water attack facilitated by HF(aq) on the SiN_x model cluster SiF3-NHSiH3 with rupture of the Si–N bond, 3 extra explicit H2O, [etchant] = 1 M, associative pathway by LC-ωPBE-D3(BJ)/SMD//B3LYP-D4 (remark: this method missed its lab check; another path, with a much lower barrier, may be taken instead; rough, as its top isn't a saddle; ωB97M-V's Si-N barriers are far below those from measured etch rates) → activation free energy at 25 °C (largest rise from the reactants or any earlier minimum) 30.8 kJ/mol, common logarithm of the transition-state theory (TST) rate per bond per second in 1 molar etchant at 25 °C 7.4
a-Si3N4 surface bearing 4.3 NH2 groups and 4.3 NH groups per nm², reaction [C2F3O2]* + MoCl5 → Cl* + [C2F3O2]MoCl4 at a full inhibitor layer of CF3COOH (bound by CF3COOH + NH2* → C2O2F3* + NH3; 3.4 per nm²), lateral cell area 1.16 nm², under 10 Pa of gas by transition-state theory on rev-vdW-DF2//r2SCAN+rVV10 (remark: not checked against measurements; its edge-sharing tetrahedra may be unusually reactive; one patch of a glass that a learned potential made; the slab has a lower form; with estimated vibrations) → log10 k_fwd (k_fwd in s⁻¹, adsorbed reactant) at 400 °C -3.9